1. Cs2NaNbI6 [Fm-3m]: r²SCAN+rVV10 modulus of the Nb atomic spin moment with SO coupling 1.45 Bohr magnetons
2. Sc12Co5Bi [Immm]: r²SCAN formation enthalpy -0.28 eV/atom
3. 4H-BaRhO3: r²SCAN bare Drude plasma energy 1.45 eV, solar absorptance of an opaque sample 78 %, daylight transmittance of a 10 nm film 68 %, average interband ε₂ between 800 and 2500 nm 3.8
4. Ga3Bi [P4mm]: r²SCAN real part ε1 of the complex permittivity for 633 nm light -21, imaginary part of the dielectric constant at a wavelength of 633 nm 45
5. Sc4RuInGa2 [R-3m]: r²SCAN Sc 3d electron count per atom (filled states) 1.9, scandium 3d band centre (filled states only, Fermi level at zero) -2.05 eV, Ru 4d electron count per atom (filled states) 7.4, ruthenium 4d band centre (filled states only, Fermi level at zero) -2.34 eV, In 5s electron count per atom (filled states) 1.2, indium 5s band centre (filled states only, Fermi level at zero) -6.25 eV
6. AgBSe2 [P21]: r²SCAN+rVV10 mean Ag Bader volume 20.3 Å3, mean B Bader volume 7.5 Å3, mean Se Bader volume 28.8 Å3
7. C6H9O9P3 [P-1]: r²SCAN Eg (r2SCAN, no SOC) 4.22 eV
8. PrOBr [P4/nmm]: r²SCAN valence-band separation Ev1 − Ev2 0.00 eV